DFT results

- oxygen vacancy near the interface between amorphous Al₂O₃ and ZnO(112̄0), 5.3 Å into the amorphous Al2O3 from interface 1, total charge +1, reaction: H in the O vacancy → the vacancy + H on a nearby anion: HSE (remark: one path at one site in one model; the products have a lower arrangement; not checked against measurements) activation energy of the reverse reaction 1.26 eV, energy difference between final and initial states, E_f − Ei 1.72 eV
- amorphous Ta₂O₅ with 4.7 OH/nm², reaction C4H10O3P* + H2O → BuPO3H2 + OH* at a full inhibitor layer of butylphosphonic acid (bound by BuPO3H2 + OH* → PC4H10O3* + H2O; 4.7 per nm²), surface cell area 1.27 nm²: r²SCAN+rVV10 (remark: this method missed its lab check on layers' densities and losses; one patch of a glass that a learned potential made; the reference surface relaxed to a lower form; the slab has a lower form) ΔE_rxn (separated reactants → adsorbed products) -0.45 eV, reaction energy from the separated reactants to the separated products 1.46 eV, desorption energy of the gaseous by-product 1.91 eV
- wurtzite aluminum nitride, Zn_Al defect, M_tot = 2 μ_B at q = +1, M_tot = 1 μ_B at q = 0: r²SCAN + one-dimensional multiphonon theory with HSE06 coupling (remark: one charge would lose its carrier to a band; such values missed their lab check badly, and real capture can be far faster) direct multiphonon hole capture cross-section at 300 K, charge state 0 8.7e-20 cm²
- adsorbed N₂ on amorphous SiO₂ at an OH coverage of 4.1 groups per nm², adsorbed without dissociation, 0.69/nm²: rev-vdW-DF2//r²SCAN+rVV10 (remark: the same calculation in r2SCAN+rVV10 missed its lab check; one small patch, and a learned potential made the glass; the surface is metastable, as it has a lower form) adsorption energy, negative when adsorption is favourable -0.22 eV
- elementary step SiBr₃* + * → SiBr₂* + Br* on Mo(111): harmonic transition-state theory on optB88-vdW//rev-vdW-DF2 (remark: the same calculation in rev-vdW-DF2 missed its lab check on barriers) log10 of the rate constant of the forward reaction in s⁻¹ at 200 °C 11.6, log10 of the rate constant of the forward reaction in s⁻¹ at 300 °C 11.8, log10 of the rate constant of the forward reaction in s⁻¹ at 400 °C 11.9, log10 of the reverse rate constant in s⁻¹ at 300 °C, per site at unit coverages 2.3
- amorphous SiO₂ (OH/Si = 1/6, modeled as Si₃₆O₇₅H₆), reaction Si-OH + NH3 → Si-NH2 + H2O of one molecule with one Si-OH bond, attack at Si with 4 O nearest neighbors, breaking a typical 1.61 Å bond to O, which has 1 H and 1 Si as neighbors and a bond angle of 119°: r²SCAN+rVV10 (remark: this method missed its lab check on reaction energies; the glass is a bond-switching model) reaction energy ΔE (from the isolated molecule and bare glass, byproduct released as gas, negative if favorable) 0.45 eV
- first transition state for cleavage of the Si–O bond in the SiO₂ cluster model Si(OH)₃-OSiH₃ by H₂PO₄⁻ in aqueous solution, 3 further explicit waters, etchant at 1 mol/L, associative path; at this point: Si-O forms: ωB97M-V/SMD//B3LYP-D4 Si-O Wiberg bond order (bond to the leaving group) 0.62, partial charge on the central Si from IAO population analysis 1.88 e, q_IAO(leaving O) -1.04 e, Wiberg index of the developing Si···O bond 0.26
- a free-standing (100) film of 6 cation layers cut from antipolar orthorhombic (Pbca) HfO2, indexed on a 10.0 × 5.2 × 5.0 Å cell, at +3% biaxial strain, bare: PBEsol on r²SCAN+rVV10 geometries (remark: not checked against measurements; it may have no barrier to the lower form; only metastable) surface energy σ (mean of both faces, relative to the equally strained crystal) 1.75 J/m^2, total energy referenced to the zero-strain bulk monoclinic phase (space group P21/c) 625.6 meV per cation, magnitude of the vacuum potential step across the slab 0.00 eV
- CH3OH adsorbed on Ir(111) precovered with 11.6 F per nm², 1.03 nm² cell: rev-vdW-DF2 d(O_ads–Ir_surf), shortest 2.08 Å, C–H bond length in the adsorbate 1.10 Å, C–O bond length in the adsorbate 1.45 Å, O–H bond length in the adsorbate 1.01 Å
- V_O defect in amorphous In-Zn oxide, In/Zn = 5/1: HSE (remark: a learned potential made the glass; probably too shallow; leaves out levels buried in the valence band; some of its traps are shallow in r2SCAN, and may ionise in a larger cell) inter-site standard deviation of the occupied defect-state Kohn-Sham eigenvalue, charge 0 0.36 eV
- bare Cu(111) slab, recoil ejection of Cu from the surface, kick along the outward normal to the Cu atom, which has 9 Cu-Cu bonds to the surface and is outermost, 0.66 nm² cell at 0 K: RPBE on r²SCAN geometries (remark: the same calculation in r2SCAN missed its lab check on differences between elements' cohesive energies) ΔE for removal of neutral Cu to infinity (all atoms frozen) 3.53 eV
- the gas-phase dissociation Ta(NtBu)F⁻ → TaF⁻ + NtBu: ωB97M-V//ωB97X-D3(BJ) (remark: not checked against measurements) D(0 K) 6.55 eV
- HCl adsorbed on Si(100)-(2×1), with one Cl on each dimer atom, coverage 0.85 per nm², intact: RPA@PBEsol//r²SCAN+rVV10 (remark: not checked against measurements) adsorption energy, negative when adsorption is favourable -0.11 eV
- bare a-InGaZnO₄, O atom (bonded to C; one of 5 alike) of intact adsorbed dicobalt hexacarbonyl tert-butylacetylene, surface concentration Γ = 0.86 nm⁻²: r²SCAN+rVV10 (remark: one small patch, and a learned potential made the glass) r(O-C) 1.14 Å, z − z(top heavy atom of the adsorbate-free surface) 4.3 Å
- zinc-blende gallium arsenide, Co_Ga defect, charge state -1, 3 unpaired electrons: HSE (remark: its small supercell probably lowers the symmetry) d_Co–As (4 nearest As) 2.42 Å, stretching force constant between cobalt and each of its 4 nearest arsenic atoms 5.6 eV/Å²
- nickel monosilicide (NiSi) (Pnma), palladium diffusion by exchange with a vacancy, Si-site species + V_Si pair, cell setting with b < a < c: RPBE on r²SCAN geometries (remark: not checked against measurements; may not be converged with the cell's size; the host rearranges differently round the pair and the lone vacancy) binding energy of the solute–vacancy pair (positive values mean binding) -0.06 eV